Computed values

Formula & Symmetry & Case & Functional & Remark & Result \\
\hline
orthorhombic ordered SnZr$_{0.5}$Ti$_{0.5}$O$_{3}$ & Pmm2, no. 25 & +3% uniaxial strain along [001] & DFT-LDA & doubtful & hole conductivity effective mass (directional harmonic mean) 0.555 m_0 \\
InB3N2P2 & Cm & - & rev-vdW-DF2 & - & formation energy per atom -0.1 eV atom⁻¹ \\
monoclinic Co$_{2}$AgInAs$_{7}$ & P2$_{1}$/m, no. 11 & - & GGA-PBE & - & max. atomic spin moment m$_{s}$ 0.000 μ_B \\
Cs2Te3 & Cmc21 & - & HSE06@PBE & - & calculated bandgap 1.0 eV \\